{"compound": "Au3Cu7Ga4", "space_group": "P-1", "system": "neutral Au-on-Ga antisite (next to 4 Au and 6 Cu), 28-atom cell, from the pure elements", "method": "SG4", "remark": "doubtful: it includes the strain energy of another functional's geometry", "E_form [eV]": 0.29}
{"compound": "Ba2Lu2O5", "space_group": "Ima2", "system": "neutral Li interstitial, 36-atom cell, from the pure elements", "method": "HSE06", "remark": "doubtful: it includes the strain energy of another functional's geometry", "E_form [eV]": 1.01}
{"compound": "Y2Sc2Ge2N", "space_group": "I4/mmm", "system": "neutral Y-on-Sc antisite, 35-atom cell, from the pure elements", "method": "r2SCAN+SOC", "E_form [eV]": 0.85}
{"compound": "BaSr4Ca4", "space_group": "I4/mmm", "system": "neutral Ba-on-Ca antisite, 27-atom cell, from the pure elements", "method": "PBEsol", "E_form [eV]": 0.07}
{"compound": "Ru8GeSi7", "space_group": "P4/mmm, No. 123", "system": "neutral germanium-on-silicon antisite defect (site 1 of 5), relative to the pure elements, supercell of 32 atoms", "method": "HSE06", "remark": "doubtful: it includes the strain energy of another functional's geometry", "E_form [eV]": 0.95}
{"compound": "LaMn2Al2C", "space_group": "P4/mmm, No. 123", "system": "neutral lanthanum monovacancy, relative to the pure elements, supercell of 24 atoms", "method": "HSE06", "remark": "doubtful: it includes the strain energy of another functional's geometry", "E_form [eV]": 2.87}
{"compound": "InGa3N4", "space_group": "P-4m2, No. 115", "system": "neutral gallium-on-indium antisite defect, relative to the pure elements, supercell of 32 atoms", "method": "r2SCAN+D3(BJ)", "E_form [eV]": -1.19}
{"compound": "MnCr2GeS6", "space_group": "R3, No. 146", "system": "neutral copper at an interstitial site, relative to the pure elements, supercell of 30 atoms", "method": "PBEsol", "E_form [eV]": 0.66}